At the GFN1-xTB (tight binding) level, AlB3N4 in Pm (+2% uniaxial strain along [100]) shows a mean electron effective mass of 0.62 electron masses.